First-principles data

cubic NbIrSi (F-43m) by PBEsol+DMFT → max. long-lived d moment (PM state) 0.050 μB, maximum instantaneous local moment of a d shell 1.683 μB
tetragonal FePt2Ni (P4/mmm), -1.5% [001] uniaxial strain by PBEsol+DMFT → max. long-lived d moment (PM state) 2.809 μB, maximum instantaneous local moment of a d shell 2.974 μB